At the HSE06 level, Sr2Fe3O6Se (I-42m) shows a largest site-resolved magnetic moment of 3.72 Bohr magnetons, a magnetization of 0.00 T and an energy by which FM order is favored over the best competing order of -313 meV per magnetic atom.
According to r2SCAN+U, SrBiCoSbO6 (Pc) has a largest site-resolved magnetic moment of 2.62 Bohr magnetons, a magnetization of 0.00 T and an energy by which FM order is favored over the best competing order of -9 meV per magnetic atom.
According to r2SCAN, MgVBe2 (P4/mmm) has a largest site-resolved magnetic moment of 1.48 Bohr magnetons, a magnetization of 0.00 T, an unsigned degree of spin polarisation at E_F of 0.00 % and an energy by which FM order is favored over the best competing order of -17 meV per magnetic atom.
According to r2SCAN, CoPd5Ge3 (Amm2) has a largest site-resolved magnetic moment of 1.45 Bohr magnetons, a magnetization of 0.12 T, an unsigned degree of spin polarisation at E_F of 38 % and an energy by which FM order is favored over the best competing order of 39 meV per magnetic atom.